## Cu (copper) (Fm-3m), Rh_Cu-C_i pair, 108-site supercell, pair separation 3.09 Å, 3 common host neighbors, C coordinated by 6 Cu
RPBE on rescaled r2SCAN geometries results
remark: not checked against measurements; may not be converged with the k-mesh
E_bind (> 0 attractive, < 0 repulsive): -0.036 eV

## Ti adatom on free-standing single-layer 1H-MoS2 under 4% biaxial tensile strain, with one S vacancy in the top face and one in the bottom face as close as possible
HSE06+rVV10 on r2SCAN+rVV10 geometries results
remark: the same calculation in r2SCAN+rVV10 missed its lab check
binding energy at the most stable site, relative to the free atom (positive = bound): 5.51 eV
relative energy of the permeation transition state (reference: isolated atom): -3.78 eV
ΔE at the most stable site, relative to an adatom on the defect-free sheet: -2.38 eV
relative energy of the pass-through transition state (zero: adatom on pristine sheet): -0.65 eV

## single Na atom on free-standing pristine h-BN monolayer
HSE06+rVV10 on r2SCAN+rVV10 geometries results
remark: the same calculation in r2SCAN+rVV10 missed its lab check
binding energy at the most stable site, relative to the free atom (positive = bound): 0.14 eV
relative energy of the permeation transition state (reference: isolated atom): 9.59 eV

## one Mo atom on free-standing monolayer 1H-MoS2 with two S vacancies, one in each face and as close as they can be, at 4% biaxial tension
HSE06+rVV10 on r2SCAN+rVV10 geometries results
remark: the same calculation in r2SCAN+rVV10 missed its lab check
binding energy at the most stable site, relative to the free atom (positive = bound): 4.92 eV
relative energy of the permeation transition state (reference: isolated atom): -3.69 eV
ΔE at the most stable site, relative to an adatom on the defect-free sheet: -3.02 eV
relative energy of the pass-through transition state (zero: adatom on pristine sheet): -1.79 eV

## one vanadium atom on an unsupported 1H-NbS2 monolayer with a pair of sulfur vacancies stacked directly above one another in the two faces
r2SCAN+rVV10 on rev-vdW-DF2 geometries results
remark: this method missed its lab check; noisy, as this method makes the sheet falsely magnetic; a lower state that displaces an atom of the sheet isn't counted; a site away from the opening is lower
binding energy at the most stable site, relative to the free atom (positive = bound): 4.76 eV
ΔE at the most stable site, relative to an adatom on the defect-free sheet: 0.12 eV

## individual Mg atom on free-standing graphene with a pore-6 defect (six atoms of one ring removed), its 6 edge atoms each decorated with a single H
RPBE on r2SCAN+rVV10 geometries results
remark: the same calculation in r2SCAN+rVV10 missed its lab check
binding energy at the most stable site, relative to the free atom (positive = bound): -0.05 eV
relative energy of the permeation transition state (reference: isolated atom): 2.35 eV
ΔE at the most stable site, relative to an adatom on the defect-free sheet: 0.00 eV
relative energy of the pass-through transition state (zero: adatom on pristine sheet): 2.29 eV

## one Co atom on free-standing monolayer h-BN with a 21.8° tilt boundary of pentagons and heptagons, with B-B bonds
HSE06+rVV10 on r2SCAN+rVV10 geometries results
remark: the same calculation in r2SCAN+rVV10 missed its lab check
binding energy at the most stable site, relative to the free atom (positive = bound): 0.81 eV
relative energy of the permeation transition state (reference: isolated atom): 1.44 eV
ΔE at the most stable site, relative to an adatom on the defect-free sheet: -0.54 eV
relative energy of the pass-through transition state (zero: adatom on pristine sheet): 1.70 eV

## one In atom on a perfect, vacancy-free 1T-HfSe2 ML sheet (freestanding)
RPBE on r2SCAN+rVV10 geometries results
remark: the same calculation in r2SCAN+rVV10 missed its lab check
binding energy at the most stable site, relative to the free atom (positive = bound): 1.70 eV

## lone antimony atom on a free-standing one-layer 1T-PtSe2 membrane with one missing Se atom in the top face
RPBE on r2SCAN+rVV10 geometries results
remark: the same calculation in r2SCAN+rVV10 missed its lab check; may not be converged
binding energy at the most stable site, relative to the free atom (positive = bound): 2.76 eV
relative energy of the permeation transition state (reference: isolated atom): 0.04 eV
ΔE at the most stable site, relative to an adatom on the defect-free sheet: -2.34 eV
relative energy of the pass-through transition state (zero: adatom on pristine sheet): 0.46 eV

## isolated Hf atom on defective free-standing ML 1H-MoS2 (one V_S, upper S sublayer)
RPBE on r2SCAN+rVV10 geometries results
remark: the same calculation in r2SCAN+rVV10 missed its lab check
binding energy at the most stable site, relative to the free atom (positive = bound): 5.73 eV
relative energy of the permeation transition state (reference: isolated atom): -0.95 eV
ΔE at the most stable site, relative to an adatom on the defect-free sheet: -3.79 eV
relative energy of the pass-through transition state (zero: adatom on pristine sheet): 0.99 eV

## one K atom on free-standing monolayer 1T-PtS2 with two S vacancies, one in each face and as close as they can be
rev-vdW-DF2 on r2SCAN+rVV10 geometries results
remark: the same calculation in r2SCAN+rVV10 missed its lab check; the empty opening is metastable
binding energy at the most stable site, relative to the free atom (positive = bound): 3.01 eV
relative energy of the permeation transition state (reference: isolated atom): 0.69 eV
ΔE at the most stable site, relative to an adatom on the defect-free sheet: -1.00 eV
relative energy of the pass-through transition state (zero: adatom on pristine sheet): 2.69 eV

## single Ir atom on S-deficient freestanding monolayer 1T-TiS2, with a closest pair of S atoms removed from the top and bottom surfaces
rev-vdW-DF2 on r2SCAN+rVV10 geometries results
remark: the same calculation in r2SCAN+rVV10 missed its lab check; includes a lasting relaxation of the sheet; the empty opening is metastable
binding energy at the most stable site, relative to the free atom (positive = bound): 6.61 eV
relative energy of the permeation transition state (reference: isolated atom): -5.58 eV
ΔE at the most stable site, relative to an adatom on the defect-free sheet: -0.81 eV
relative energy of the pass-through transition state (zero: adatom on pristine sheet): 0.21 eV